Simulation summary

Within r2SCAN, Bi on the Zr site (BiZr) in Ge1 O5 Sr1 Zr1 (C2/c) (substitution level 1/4) is found to have a substitution energy of 8.61 eV.
Within HSE06, the (110) face of Cr2 Mo1 W3 (P4/mmm) (8.6-Å-thick slab) is found to have a density of states within about 0.2 eV of the Fermi level of 0.589 states/eV per atom.